Calculated properties

(0001) hexagonal Ru3Tc surface (space group P63/mmc)
functional: r²SCAN
workfunction: 4.82 eV